At the RPBE on rescaled rev-vdW-DF2 geometries level, Ti in place of one Al atom 2.5 Å below the Al/Sc-terminated Al3Sc(111) surface (remark: the same calculation in rev-vdW-DF2 missed its lab check on pure metals) shows an E_sub (Ti replacing Al, solid Ti and Al as references) of 0.72 eV and a ΔE_seg (this site minus the equivalent site at 4.9 Å depth) of -0.07 eV.
According to BEEF-vdW on rescaled rev-vdW-DF2 geometries, Co/Si-terminated CoSi(100) with one Si atom 3.0 Å below the surface replaced by W (remark: the same calculation in rev-vdW-DF2 missed its lab check on pure metals; the clean slab may be magnetic) has an E_sub (W replacing Si, solid W and Si as references) of 2.12 eV.
At the r2SCAN+rVV10 on rescaled rev-vdW-DF2 geometries level, the TaSi2(10-12) slab containing one Si_Ta antisite defect 0.8 Å from its Si-terminated surface (Si shifts off the site during geometry optimization) (remark: the same calculation in rev-vdW-DF2 missed its lab check on pure metals) shows an E_sub (Si replacing Ta, solid Si and Ta as references) of 2.72 eV and a ΔE_seg (this site minus the equivalent site at 4.2 Å depth) of -1.66 eV.
According to RPBE on rescaled rev-vdW-DF2 geometries, Cu(110) with one Cu atom 2.5 Å below the surface replaced by Ge (remark: the same calculation in rev-vdW-DF2 missed its lab check on pure metals) has an E_sub (Ge replacing Cu, solid Ge and Cu as references) of 0.10 eV and a ΔE_seg (this site minus the equivalent site at 3.7 Å depth) of 0.03 eV.
At the r2SCAN+rVV10 on rescaled rev-vdW-DF2 geometries level, one silicon atom replacing titanium at a lattice site 4.2 Å below the terminating aluminum layer of the gamma-phase TiAl (110) surface (planes indexed using the cell with four atoms) (remark: the same calculation in rev-vdW-DF2 missed its lab check on pure metals; the slab may have a lower magnetic state) shows an E_sub (Si replacing Ti, solid Si and Ti as references) of 0.10 eV.
According to rev-vdW-DF2, Ge substituting for one Al atom at a depth of 4.2 Å in Al/Ru-terminated RuAl(110) (remark: this method missed its lab check on pure metals) has an E_sub (Ge replacing Al, solid Ge and Al as references) of 0.50 eV.
According to PBEsol on r2SCAN geometries, Ta-site Ru in amorphous TaN (sample mean, one value per site) (remark: not checked against measurements; a learned potential made the glass) has a substitutional formation energy referenced to bulk Ru and bulk Ta of 2.47 eV.
At the BEEF-vdW on rescaled rev-vdW-DF2 geometries level, Ni in place of one Si atom in the top plane of the Si-terminated tetragonal MoSi2(112) surface (Ni relaxes off the site) (remark: the same calculation in rev-vdW-DF2 missed its lab check on pure metals) shows a formation energy of substitutional Ni with respect to elemental solid Si and ferromagnetic bulk Ni of 0.68 eV and a ΔE_seg (this site minus the equivalent site at 4.4 Å depth) of -1.08 eV.
According to r2SCAN+rVV10 on rescaled rev-vdW-DF2 geometries, Ge in place of one Mo atom 2.5 Å below the Mo(111) surface (remark: the same calculation in rev-vdW-DF2 missed its lab check on pure metals) has an E_sub (Ge replacing Mo, solid Ge and Mo as references) of 0.51 eV and a ΔE_seg (this site minus the equivalent site at 5.2 Å depth) of 0.12 eV.
At the BEEF-vdW on rescaled rev-vdW-DF2 geometries level, Si-terminated C54-TiSi2(111) with one outermost-layer Si atom replaced by Mo (shortest axis a, longest axis c) (remark: the same calculation in rev-vdW-DF2 missed its lab check on pure metals; the clean surface is partly reconstructed) shows an E_sub (Mo replacing Si, solid Mo and Si as references) of 1.72 eV and a ΔE_seg (this site minus the equivalent site at 4.4 Å depth) of 0.09 eV.
At the rev-vdW-DF2 level, Hf substituting for one Al atom at a depth of 4.4 Å in Al/Ir-terminated IrAl(110) (remark: this method missed its lab check on pure metals) shows an E_sub (Hf replacing Al, solid Hf and Al as references) of 0.24 eV.
According to rev-vdW-DF2, a single O_Si defect 4.4 Å beneath the Si-terminated t-WSi2(112) surface (O shifts off the site during geometry optimization) (remark: this method missed its lab check on pure metals) has an E_sub (O from H2O(g) − H2(g), Si to Si(s)) of 3.31 eV.